Within r2SCAN with HSE06 band edges, a cadmium monovacancy (V_Cd) in Na4CdU3N8 (space group R-3m) (assuming phase equilibrium with the bulk decomposition products) (remark: further charges may be stable) is found to have a formation energy for E_F in the middle of the band gap of 2.01 eV.
The (01-2) surface of Sr2CoWO6 (space group P-1) (ending in O over O) was studied in r2SCAN+U, where its magnetic moment within the atomic spheres of the uppermost Co atoms equals 2.46 μ_B.
Within HSE06, selenium replacing arsenic (Se_As) in MgAs4 (space group P41212) (on the 8b lattice site at 0.02, 0.9, 0.13) is found to have a (1+/0) defect level above the top of the valence band of 1.10 eV, a (1+/0) defect level below the bottom of the conduction band of 0.37 eV, a (0/1-) defect level above the top of the valence band of 1.43 eV and a (0/1-) defect level below the bottom of the conduction band of 0.04 eV.
Within r²SCAN, the (001) surface of GdAl (space group Cmcm) (ending in Gd2Al over Al and, on the other side, ending in Al over Gd2Al) is found to have a mean surface excess energy per unit area of 1.21 J m⁻² and an azimuthally averaged mean surface stress (tensile > 0) of 0.5 N/m.